{"compound": "monoclinic Hf₅VC₃", "space_group": "C2/m, #12", "method": "r2SCAN", "largest atomic moment [μB]": 0.77, "magnetisation [T]": 0.00, "size of the spin polarisation at Fermi level [%]": 0.00, "lead of parallel spins over the best other order [meV per magnetic atom]": -23}
{"compound": "ZnSnAs₂ (101) contacted by Mo₂GaC (101̄0)", "method": "r2SCAN+rVV10 with HSE06 band edges", "remark": "this method failed a lab check: a barrier's change between two metals on one substrate", "electron barrier [eV]": 0.212, "hole barrier [eV]": 0.431}